With r2SCAN+rVV10, we obtain for InGaP2 (P3m1) a shear modulus (Hill average) of 41.99 GPa, a Young's modulus (Hill average) of 106.7 GPa, an elastic constant C11 of 135.0 GPa, an elastic constant C12 of 51.31 GPa and an elastic constant C13 of 38.55 GPa.
Calculations on ZrPtSe4 (P2/c) (+1% biaxial strain in (100), no Poisson relaxation) with HSE06@PBE yield a calculated smallest direct gap of 0.883 eV.
With HSE06@PBE, we obtain for Li2Al2SiGe3O12 (P1) (-0.8% uniaxial strain along [100]) a calculated band gap of 5.49 eV.
Calculations on ZrVSi4 (F222) with PBEsol yield a density of 4.881 g/cm³, a mean distance to the nearest neighbour of 2.553 Å, a lattice constant a of 4.828 Å, a lattice constant b of 8.301 Å, a lattice constant c of 8.642 Å and a mean distance from the V site to its 10 nearest neighbours of 2.701 Å.
Calculations on MgY2O4 (I4/mmm) with r²SCAN yield a volume of 11.9 Å³ per atom.
With PBEsol, we obtain for CoV2 (Fm-3m) (remark: doubtful: the cell is unstable against strain in DFT) an elastic constant C11 of 235.4 GPa, an elastic constant C12 of 162.2 GPa and an elastic constant C44 of -20.65 GPa.
With MACE-MPA-0 (machine-learned potential), we obtain for YGa3N4 (P-6m2) a volume of 13.0 Å³ per atom.
Calculations on MoCu2Al (F-43m) with PBEsol yield a net magnetic moment of 0.30 μB per atom.
With optB86b-vdW, we obtain for PbCaHf2O6 (P4/mmm) a calculated band gap of 3.31 eV.
Calculations on PtFeNi6 (Cmmm) with SevenNet-0 (machine-learned potential) yield a volume of 11.5 Å³ per atom.
With SevenNet-0 (machine-learned potential), we obtain for PbCdSeTe (R3m) (uniaxial strain ε = -1.5% along [11-20]) an energy relative to the unstrained cell of 0.708 meV/atom and a uniaxial stress, positive in tension of -0.527 GPa.
With LDA+U, we obtain for Ca3MnO4 (C2/m) ((010) biaxial strain, ε = +0.5%) a largest spin moment on one atom of 4.578 μB, an energy relative to the unstrained cell of 0.544 meV/atom and a mean in-plane stress, positive in tension of 1.374 GPa.